Relaxed structures from a DFT study of Cu substituting for Mo at the coincidence interface of tetragonal MoSi2(110) with β-Si3N4(0001)

They can include metastable forms and reference structures, such as a clean host or a free molecule. Learned potentials proposed many of the starting structures, and made any amorphous part.

A slab (CuMo17N32Si60), relaxed in r2SCAN with the first 23 atoms held:
110
Lattice="6.7653 3.9183 0 -6.7868 3.9183 0 0 0 36.77" pbc="T T F"
N -0.237 2.461 15.292
N -4.623 2.764 15.269
Si 3.913 4.116 15.349
N -2.154 6.42 15.278
Si 1.504 2.248 15.356
Si 1.093 5.274 15.412
N 2.167 3.876 15.477
N 2.047 1.276 16.677
Si -4.085 3.576 16.692
N 4.467 5.071 16.654
Si -1.153 2.476 16.771
N -2.33 3.887 16.775
N 0.05 5.395 16.824
Si -1.728 5.633 16.766
Si 1.743 1.267 18.424
Si 4.189 4.919 18.395
Si -0.14 4.968 18.615
Si -2.494 3.752 18.793
Mo 1.912 6.416 18.927
Mo -0.333 2.449 19.139
Si 2.005 3.74 19.099
Si 6.443 3.812 19.066
Mo -2.563 6.351 19.054
Cu 0.122 0.074 6.488
N 2.202 3.832 6.515
N -0.292 2.095 6.725
Si 1.387 2.118 6.67
N -4.908 2.893 6.738
N -1.816 6.554 6.717
Si 3.881 3.831 6.956
Si 1.369 5.268 7.009
N -2.348 3.86 7.956
Si -1.6 5.481 8.048
Si -1.307 2.411 8.05
Si -4.119 3.694 8.063
N 2.075 1.437 8.161
N 4.286 4.971 8.159
N 0.141 5.118 8.178
N -0.332 2.381 9.544
N -2.066 6.356 9.545
Si 1.441 2.237 9.576
N -4.639 2.845 9.556
N 2.174 3.859 9.57
Si 3.934 4.036 9.627
Si 1.135 5.289 9.646
N 1.935 1.384 11.014
Si -1.301 2.437 10.999
Si -4.118 3.687 10.999
N -2.353 3.866 10.973
N 4.437 4.907 11.025
N 0.131 5.302 11.049
Si -1.634 5.483 11.005
N -0.31 2.428 12.435
N -4.624 2.832 12.435
N -2.113 6.36 12.435
Si 1.454 2.248 12.464
N 2.173 3.87 12.483
Si 3.936 4.057 12.475
Si 1.124 5.299 12.503
N 1.957 1.382 13.884
Si -1.286 2.449 13.897
Si -4.111 3.678 13.878
N -2.347 3.876 13.918
N 4.439 4.931 13.88
N 0.122 5.308 13.929
Si -1.64 5.503 13.895
Si -3.728 3.095 21.123
Si 3.068 1.778 21.208
Si 5.295 3.091 21.205
Si 0.799 5.725 21.203
Mo 0.808 0.473 21.288
Si -1.468 1.789 21.251
Si 0.804 3.097 21.254
Mo -1.461 4.402 21.275
Mo 3.046 4.419 21.295
Si 1.932 1.136 23.492
Mo -0.325 2.438 23.524
Mo 4.186 2.449 23.517
Si -2.578 3.759 23.455
Si 1.942 3.761 23.469
Si 6.458 3.756 23.463
Si -0.346 5.05 23.479
Si 4.177 5.055 23.504
Mo 1.925 6.367 23.525
Si -1.448 1.805 25.746
Si 3.078 1.789 25.741
Si 0.795 3.104 25.744
Si 5.321 3.086 25.739
Mo 0.808 0.492 25.775
Si -3.719 3.097 25.765
Mo -1.458 4.405 25.756
Mo 3.062 4.4 25.777
Si 0.802 5.715 25.765
Si 1.919 1.133 28.02
Mo -0.334 2.463 28.004
Si 1.951 3.759 28.024
Si 6.464 3.766 28.023
Si 4.172 5.044 28.022
Mo -2.583 6.347 28.003
Si -2.556 3.77 28.066
Si -0.361 5.04 28.058
Mo 1.924 6.364 28.05
Mo 0.782 0.539 30.185
Si -1.433 1.767 30.218
Si 3.052 1.823 30.212
Si 0.817 3.069 30.215
Si 5.303 3.123 30.217
Mo 3.088 4.352 30.186
Si -3.779 3.059 30.329
Si 0.865 5.753 30.329

A slab (CuMo17N32Si60, net moment 1 μB), relaxed in r2SCAN with the first 23 atoms held:
110
Lattice="6.7653 3.9183 0 -6.7868 3.9183 0 0 0 36.77" pbc="T T F"
N -0.237 2.461 15.292
N -4.623 2.764 15.269
Si 3.913 4.116 15.349
N -2.154 6.42 15.278
Si 1.504 2.248 15.356
Si 1.093 5.274 15.412
N 2.167 3.876 15.477
N 2.047 1.276 16.677
Si -4.085 3.576 16.692
N 4.467 5.071 16.654
Si -1.153 2.476 16.771
N -2.33 3.887 16.775
N 0.05 5.395 16.824
Si -1.728 5.633 16.766
Si 1.743 1.267 18.424
Si 4.189 4.919 18.395
Si -0.14 4.968 18.615
Si -2.494 3.752 18.793
Mo 1.912 6.416 18.927
Mo -0.333 2.449 19.139
Si 2.005 3.74 19.099
Si 6.443 3.812 19.066
Mo -2.563 6.351 19.054
Cu 6.144 4.101 6.4
N 2.168 3.846 6.53
N -0.293 2.091 6.714
Si 1.399 2.143 6.66
N -4.761 2.847 6.714
N -1.914 6.521 6.723
Si 3.861 3.907 6.913
Si 1.371 5.306 6.99
Si -4.119 3.686 8.047
N -2.34 3.87 7.982
N 2.044 1.421 8.142
Si -1.312 2.421 8.056
Si -1.609 5.481 8.064
N 4.281 4.983 8.197
N 0.142 5.166 8.169
N -0.332 2.391 9.545
Si 1.438 2.233 9.564
N -4.641 2.85 9.561
N 2.165 3.858 9.576
Si 3.924 4.039 9.63
Si 1.134 5.299 9.638
N -2.077 6.358 9.556
N 1.935 1.386 11.012
Si -1.304 2.438 10.996
Si -4.12 3.688 10.994
N -2.354 3.867 10.988
N 4.437 4.907 11.036
N 0.129 5.305 11.05
Si -1.636 5.484 11.005
N -0.31 2.428 12.438
N -4.626 2.834 12.438
N -2.114 6.36 12.442
Si 1.455 2.249 12.458
N 2.173 3.871 12.493
Si 3.936 4.058 12.475
Si 1.123 5.3 12.498
N 1.956 1.383 13.888
Si -1.287 2.448 13.891
Si -4.112 3.68 13.872
N -2.348 3.875 13.929
N 4.439 4.931 13.887
N 0.122 5.308 13.934
Si -1.639 5.501 13.891
Si -3.728 3.095 21.123
Si 3.068 1.778 21.207
Si 5.296 3.091 21.205
Si 0.8 5.724 21.202
Mo 0.808 0.472 21.289
Si -1.467 1.789 21.251
Si 0.805 3.096 21.253
Mo -1.461 4.402 21.274
Mo 3.047 4.419 21.295
Si 1.933 1.135 23.491
Mo -0.325 2.437 23.523
Mo 4.186 2.449 23.517
Si -2.577 3.758 23.454
Si 1.943 3.76 23.469
Si 6.459 3.755 23.463
Si -0.345 5.049 23.478
Si 4.178 5.054 23.504
Mo 1.925 6.366 23.525
Si -1.448 1.805 25.745
Si 3.079 1.789 25.74
Si 0.796 3.104 25.744
Si 5.321 3.086 25.738
Mo 0.809 0.492 25.775
Si -3.718 3.096 25.764
Mo -1.457 4.405 25.756
Mo 3.063 4.399 25.777
Si 0.803 5.715 25.765
Si 1.92 1.132 28.019
Mo -0.333 2.462 28.003
Si 1.952 3.758 28.024
Si 6.464 3.765 28.023
Si 4.173 5.043 28.021
Mo -2.582 6.347 28.002
Si -2.555 3.769 28.066
Si -0.36 5.04 28.058
Mo 1.925 6.364 28.05
Mo 0.783 0.538 30.185
Si -1.432 1.765 30.217
Si 3.053 1.822 30.212
Si 0.817 3.068 30.215
Si 5.304 3.124 30.217
Mo 3.089 4.351 30.185
Si -3.778 3.058 30.328
Si 0.866 5.752 30.328
